DFT results

monoclinic Zn2Ba3P4 [C2/m]
functional: r2SCAN+rVV10
stiffness coefficient c44: 39.6 GPa
stiffness coefficient c55: 33.5 GPa
stiffness coefficient c66: 29.1 GPa
stiffness coefficient c15: 4.3 GPa
stiffness coefficient c25: 1.7 GPa
stiffness coefficient c35: 4.5 GPa

hexagonal RhMg3 [P6_3cm]
functional: r²SCAN
nearest-neighbour Mg–Rh distance: 2.65 angstrom

hexagonal pentastrontium chloride tris(phosphate) (Sr5(PO4)3Cl) [P6_3/m]
functional: r²SCAN
r2SCAN band gap without spin-orbit coupling: 5.94 eV

tetragonal CuGeAs2 [I-42d]
functional: r²SCAN
density of states at the Fermi energy: 0.52 per eV per atom

1T-hafnium(IV) telluride
functional: r2SCAN+rVV10
density of states at the Fermi energy: 0.12 per eV per atom

tetragonal Pd2PrO4 [I4_1/a]
functional: r²SCAN
average QTAIM charge of Pr: 2.26 e
average QTAIM charge of Pd: 1.02 e
average QTAIM charge of O: -1.08 e

orthorhombic Rh5Mo3 [Cmmm]
functional: r²SCAN
real part ε_1 of the complex permittivity for 633 nm light: -13
imaginary part of the relative permittivity at 633 nm: 45

tetragonal CuYSbO [P4/nmm]
functional: r²SCAN
unscreened free-electron (Drude) plasma energy: 4.32 eV
lowest principal unscreened plasma frequency: 0.43 eV
position of the lowest plasmon resonance: 1.96 eV
width of the transparent region above the plasmon frequency: 0.00 eV
solar absorptance of an opaque sample: 54 %
visible light transmittance of a 10 nm film: 82 %

Li4HoSc3Se8 [R-3m]
functional: r²SCAN
electron effective mass in the ab plane: 0.59 m0
effective electron mass in the c direction: 0.91 m0

monoclinic C32H20Co2N2O8 [C2/m]
functional: r2SCAN+rVV10
modulus of rigidity: 7.8 GPa
E: 20.7 GPa
Poisson's ratio (μ): 0.33
ρ_calc: 1.77 g cm⁻³
bulk modulus: 17.0 GPa
A^U: 15

rhombohedral RbCmO2 [R-3m]
functional: r²SCAN
ab-plane hole mass: 3.0 m0

BaV2O4(SeO3)2·H2O [P21/c]
functional: r²SCAN
mean Bader atomic volume of barium: 24.9 Å³
mean Bader atomic volume of vanadium: 6.8 Å³
mean Bader atomic volume of hydrogen: 2.3 Å³
mean Bader atomic volume of selenium: 14.6 Å³
mean Bader atomic volume of oxygen: 15.7 Å³

tetragonal WV2Ti [P4/mmm]
functional: r²SCAN
unscreened free-electron (Drude) plasma energy: 5.92 eV
lowest principal unscreened plasma frequency: 5.80 eV
position of the lowest plasmon resonance: 10.80 eV
plasmonic figure of merit −ε′/ε″ at 633 nm: 0.01
solar absorptance of an opaque sample: 38 %
visible light transmittance of a 10 nm film: 23 %

monoclinic In2Zn2Ag [C2/c]
functional: r²SCAN
electric field gradient V_zz at In: 4.21 ×10²¹ V/m²
electric field gradient asymmetry η at the indium nucleus: 0.57
In quadrupolar coupling constant C_Q (absolute value): 78.6 MHz
highest ν_NQR(In): 12.7 MHz

cubic InZnPdNi [F-43m]
functional: r²SCAN
cell volume per atom: 14.7 Å^3/atom

Sc3Rh4Bi [R-3m]
functional: r²SCAN
mean Bader atomic volume of scandium: 10.0 Å³
mean Bader atomic volume of rhodium: 21.1 Å³
mean Bader atomic volume of bismuth: 22.3 Å³

trigonal NpMnRbO6 [P312]
functional: r2SCAN+U
theoretical bandgap: 1.30 eV

SrMgGaGe2 [I-4m2]
functional: r²SCAN
absorptive part of the interband relative permittivity at 0.5 eV: 23
absorptive part of the interband relative permittivity at 0.75 eV: 20
absorptive part of the interband relative permittivity at 1 eV: 10
absorptive part of the interband relative permittivity at 1.25 eV: 16
absorptive part of the interband relative permittivity at 1.5 eV: 15
absorptive part of the interband relative permittivity at 2 eV: 21

monoclinic GaSbF6 [C2/m]
functional: r²SCAN
electron effective mass along the b axis: 0.62 m0
m_e* at 14° from [10−1]: 0.72 m0
m_e* at 21° from [101]: 0.86 m0

monoclinic NiCdNa2F6 [P2_1/c]
functional: r2SCAN+U
avg. spin mag. moment per Ni (own + induced): 2 μB

monoclinic C14H8CuN4S2 [C2/c]
functional: r2SCAN+rVV10
average QTAIM charge of Cu: 1.18 e
average QTAIM charge of C: 0.22 e
average QTAIM charge of N: -1.36 e
average QTAIM charge of H: 0.10 e
average QTAIM charge of S: 0.19 e

NaPbYF6 [P42nm]
functional: r²SCAN
energy spacing of the two uppermost valence bands: 0.00 eV

monoclinic Na3FeP2O8 [C2/c]
functional: r2SCAN+U
average QTAIM charge of Na: 0.89 e
average QTAIM charge of Fe: 2.04 e
average QTAIM charge of P: 3.86 e
average QTAIM charge of O: -1.56 e

monoclinic CoLi2F4 [C2/m]
functional: HSE
largest magnitude of the magnetisation integrated over one Co-centred atomic sphere: 2.63 μB